First-principles data

| compound | system | functional | remark | result |
|---|---|---|---|---|
| rutile-type TiO2 with 1 Al and 1 V substituted on the Ti sublattice per 16-formula-unit cell | single-domain Cm phase, lowest-energy configuration sampled, clamped at its stress-free lattice, 0 K, parent rutile axes ordered a ≤ b | LDA | the same calculation in r2SCAN+rVV10 missed its lab check; the cell is polar, so this may be a frozen ferroelectric's response; undoped rutile TiO2 comes out much too soft | effective dielectric constant along the c axis over a ±1 MV/cm field range 161; P(1 MV/cm) − P(0) along c in the stiffer sense 14.12 μC/cm2; capacitive energy density on charging to 1 MV/cm along +c or −c, whichever is dielectrically stiffer 6.41 J/cm³; change in c-axis polarization on applying 1 MV/cm along c with the softer polarity 14.25 μC/cm2; stored energy density W at E = 1 MV/cm (E ∥ c, softer sense) 6.83 J/cm³ |
| amorphous SiO2 with 4.1 OH per nm² | reaction [C4H10O3P]* + Mo(CO)6 → [C4H10O3P]Mo(CO)5* + CO at a full inhibitor layer of butylphosphonic acid (bound by BuPO3H2 + OH* → PC4H10O3* + H2O; 3.4 per nm²), 1.45 nm² cell | ωB97M-V//r²SCAN+rVV10 | not checked against measurements; one patch of a glass that a learned potential made; the slab has a lower form | ΔE_rxn (separated reactants → adsorbed products) 0.21 eV |
| gas-phase dissociation AuMe(PH3) → AuMe + PH3 | - | PBE0-D3(BJ)//ωB97X-D3(BJ) | not checked against measurements | D_0 1.50 eV |
| CH3CCHN(CH3)CH3* on Al/Ni-terminated NiAl(110) | - | rev-vdW-DF2 | - | net Bader charge of the adsorbate -1.02 e; work function change upon adsorption at one adsorbate per 0.94 nm² -1.19 eV; top harmonic vibrational frequency of the adsorbed species 3025 cm-1 |
| Pt(111)/a-HfO2/Pt(111) stack | interface index 1 | PBEsol | one small model of the interface; the same calculation in HSE06 failed its lab check on electron barriers | hole Schottky barrier height at the metal/oxide interface 1.53 eV |
| a free-standing (01-12) film of 6 cation layers cut from α (corundum, R-3c) Ga2O3 | indexed on a 5.0 × 5.0 × 13.4 Å cell, bare | r²SCAN+rVV10 | not checked against measurements | average bond length d_avg in cation layer 1 from the surface (mean of both sides of the slab) 1.940 Å; average bond length d_avg in cation layer 2 from the surface (mean of both sides of the slab) 1.996 Å; average bond length d_avg in cation layer 3 from the surface (mean of both sides of the slab) 1.977 Å |
| reaction Mo(C2H4)(CO)3(g) + e⁻ → Mo(C2H4)(CO)2(g) + CO⁺(g) + 2e⁻ | - | r²SCAN-D4//ωB97X-D3(BJ) | not checked against measurements | thermodynamic energy threshold E_thr at 0 K 15.99 eV |
| PF3 on CoSi2(110) with mixed Co/Si termination | 1.21 nm² of surface per periodic cell | harmonic free energies on RPBE//rev-vdW-DF2 | not checked against measurements; rough, and ignores reactions | equilibrium adsorbate coverage at 200 °C, p(PF3) = 10 Pa 0.0 per nm²; equilibrium adsorbate coverage at 300 °C, p(PF3) = 10 Pa 0.0 per nm²; equilibrium adsorbate coverage at 400 °C, p(PF3) = 10 Pa 0.0 per nm² |